4H-SiC (P63mc) with In on 6.25% of the C sites (3.0×10²¹ cm⁻³), periodic array of neutral dopants, site beside 4 Si (hexagonal), at the undoped r2SCAN lattice, site symmetry 3m, no spin-orbit coupling by TASK on r²SCAN geometries (remark: not checked against measurements; another form is close in energy, and other methods may prefer it) → computed mean energy of the minority-spin In p level in the gap (above the valence band edge) 2.13 eV, computed bottom of the minority-spin In p level in the gap (above the valence band edge) 1.43 eV, computed top of the minority-spin In p level in the gap (above the valence band edge) 2.80 eV, filling of the minority-spin In p level in the gap 79 %, share on In of the minority-spin In p level in the gap 32 %
4H-SiC (P63mc) with In on 2.78% of the C sites (1.3×10²¹ cm⁻³), periodic array of neutral dopants, site beside 4 Si (hexagonal), at the undoped r2SCAN lattice, site symmetry 3m, no spin-orbit coupling by HSE06 on r²SCAN geometries (remark: not checked against measurements; another form is close in energy, and other methods may prefer it) → computed mean energy of the minority-spin In p level in the gap (above the valence band edge) 1.43 eV, computed bottom of the minority-spin In p level in the gap (above the valence band edge) 1.29 eV, computed top of the minority-spin In p level in the gap (above the valence band edge) 1.50 eV, filling of the minority-spin In p level in the gap 100 %, share on In of the minority-spin In p level in the gap 33 %